First-principles data

| Compound | Space group | Functional | Result |
|---|---|---|---|
| PdRuNi<sub>2</sub>Ge<sub>2</sub>Si<sub>2</sub> | Pm | GGA-PBE | shortest bond length from Ni to its first coordination sphere 2.312 Å; longest Ni–neighbour distance in the first coordination sphere 2.518 Å |
| NaLiNb2Se6 | R32 | SevenNet-0 (machine-learned potential) | volume 24.7 Å3/atom |